formula & space group & system & theory & result \\
\hline
trigonal SnSb$_4$Se$_7$ & No. 164 & - & HSE06+D3 & calculated smallest direct gap 0.06 eV; calculated band gap in the presence of spin-orbit coupling 0.08 eV; density ρ 6.28 g/cc; signed distance to the hull of all other phases (positive above) 26 meV per atom \\
monoclinic In$_2$Sn$_3$S$_7$ & No. 11 & - & DFT (r2SCAN) & rigidity modulus 24 GPa; Young modulus 59 GPa \\
cubic SrCu$_3$Ru$_4$O$_{12}$ & No. 204 & (310)-oriented surface & DFT (r2SCAN) & surface energy σ 1.50 J/m² \\
monoclinic Fe$_2$Co$_5$ & No. 12 & (401)-oriented surface & RPBE & E$_{ads}$(H) from RPBE -0.44 eV; E$_{ads}$(Cl) from RPBE -1.26 eV; hydrogen adsorption energy minus chlorine adsorption energy calculated with the RPBE functional 0.82 eV \\